Simulation summary

formula  space group  system  theory  cell spin magnetic moment [μ_B]  max. atomic spin moment ms [μ_B]
BaZrGeO5  C2/c  Al substituting for Ge, 1 in 4  r2SCAN  1  0.531